When BiSbSeTe2 [R3m] is calculated with RPBE+D3, the V/N is 32.3 Å³ per atom.
We ran PET-OMAD-S (machine-learned potential) on CaAl2PbSi [P3m1] and found that its bulk modulus B is 48 GPa.
When the (010) surface of MnP-type MoAs [Pnma] (10.1 Å film) is calculated with DFT (PBE), the average nearest-neighbor distance ⟨d_NN⟩ is 2.498 Å, the film thickness measured between the outermost atomic centers is 8.767 Å and the minimum atomic pair distance r_min is 2.426 Å.
When ordered Sn0.5Si0.25Ge0.25C [P-4m2] is calculated with HSE06@PBE, the calculated maximum gap around the Fermi energy is 1.994 eV and the calculated energy gap between occupied and unoccupied states is 1.994 eV.
When the neutral V_Ta defect in ordered LiTa0.5Nb0.5O3 [R3] (40-atom cell) is calculated with DFT (PBE), the total spin moment m_s of the cell is 5 μ_B and the maximum spin magnetic moment on a single atom is 0.849 μ_B.
When the (001) surface of TiB [Pnma] (9.1 Å film) is calculated with DFT (PBEsol), the average nearest-neighbor distance ⟨d_NN⟩ is 2.014 Å, the film thickness measured between the outermost atomic centers is 7.965 Å and the minimum atomic pair distance r_min is 1.740 Å.
We ran DFT (PBEsol) on the (100) facet of TiGeSb [P4/nmm] (3.7 Å film) and found that its work function φ is 4.34 eV.
We ran DFT (PBE) on Pb4SnSe5 [I4/mmm] (remark: doubtful: it includes the strain energy of another functional's geometry) and found that its enthalpy of formation is -0.55 eV per atom.